DFT results

[r2SCAN+rVV10] hydroxylated (101) surface of α-cristobalite SiO₂, 4.9 OH nm⁻², all single silanols, reaction Sn-O-H* + Hf(NMe2)4 → Sn-O-Hf(NMe2)3* + HNMe2 (next cycle's ligand exchange; following O-H* + SnCl4 → O-SnCl3* + HCl and then O-SnCl3* + H2O → O-SnCl2(OH)* + HCl and then O-SnCl2(OH)* + H2O → O-SnCl(OH)2* + HCl and then O-SnCl(OH)2* + H2O → O-Sn(OH)3* + HCl; the grafted Sn is bonded to one O and one OH of the surface), periodic surface cell, 1.63 nm² (remark: this method missed its lab check on barriers; a lower path may exist; other bonds change too): activation energy with respect to the adsorbed reactant = 0.31 eV, TS energy vs. separated reactants = -2.31 eV, reverse activation energy from the adsorbed products = 0.96 eV, effective energy barrier including the desorption step (largest climb from any state to any later state) = 1.62 eV
[RPBE//PBE0-D3(BJ)] the gas-phase reaction SiH3N(C(CH3)(NCH(CH3)2))(CH(CH3)2) → SiH3N(C(CH3)(NCHCH3))(CH(CH3)2) + CH3 (remark: not checked against measurements): ΔH_298K of reaction = 255.6 kJ/mol
[ωB97M-V without VV10//ωB97X-D3(BJ)] gaseous B(NH3), name: ammineboron: dipole moment = 6.08 D
[HSE06 hybrid DFT] Ga₀.₇₅Sc₀.₂₅N (wurtzite), Gd content 2.08% of cation sites, single-domain, fully relaxed Ga₃₅Sc₁₂GdN₄₈ supercell, one special quasi-random structure (remark: not checked against measurements): elastic stiffness constant C11 = 298 GPa, elastic stiffness constant C12 = 137 GPa, elastic stiffness constant C13 = 118 GPa, elastic stiffness constant C33 = 263 GPa, elastic stiffness constant C44 = 82 GPa
[ωB97X-D3(BJ)] gas-phase ligand-exchange reaction SnCl₄ + Zn(C₂H₅)₂ → Sn(C₂H₅)Cl₃ + Zn(C₂H₅)Cl: 298 K reaction entropy at 1 bar = 12.0 J/(mol K), ZPE contribution to the enthalpy of reaction = 3.5 kJ/mol
[DD-PBE0 on HSE06 geometries] α-Al2O3 in R-3c, interstitial O next to interstitial O, charge +1, spin 1/2, about C1 symmetry, nucleus: O with 1 O at 1.39 Å and 2 Al at 1.80 to 1.83 Å, part of the defect, 2.14 Å from the atom with the most spin: isotropic hyperfine parameter a for ¹⁷O = -0.95 MHz, anisotropic part b of the ¹⁷O hyperfine interaction (A∥ = a_iso + 2b) = -8.80 MHz, ¹⁷O quadrupolar coupling constant CQ = -17.1 MHz, local spin population from Voronoi analysis = 0.048 electrons
[RPBE//rev-vdW-DF2] the reaction CH2CH* + O* → C2H2* + OH* on Mo(111) (remark: not checked against measurements): reaction energy with each species adsorbed separately = -0.14 eV
[r2SCAN ΔSCF on HSE06 geometries] fully strained Al₀.₂₅Ga₀.₇₅As on (001) GaAs, As atom (bonded to 1 Al at 2.45 Å and 3 Ga at 2.46 Å; 2.1 Å into the Al0.25Ga0.75As from the interface) in a stack (remark: atoms' shifts narrowly missed their lab check; one small model of the interface; the alloy is an ordered stand-in; includes this model's interface dipole): arsenic 3d binding energy minus its average over the interior of the GaAs = -0.04 eV